Computed values

α-Al2O3 (0001) (hydroxylated, bridging OH: 15.3 nm⁻²), surface O atom (bonded to 2 Al, and to Al of the adsorbate; accepting an H bond from O; level with the adsorbate-free surface's top heavy atom) beside the adsorbed product of the step O-AlMe2* → O-Al(CH2)* + CH4 (earlier: AlMe3 monomer binds at O-H and loses Me as CH4), surface coverage 0.73 nm⁻² by r2SCAN+rVV10 (remark: the product may have lower forms) => smallest bond length d(O–Al) 1.79 Å, length of the longest oxygen–aluminum bond 1.92 Å, interatomic distance of the O-Al bond (substrate to adsorbate) 1.81 Å, H-bond distance as acceptor, measured to the H on the donor O 2.14 Å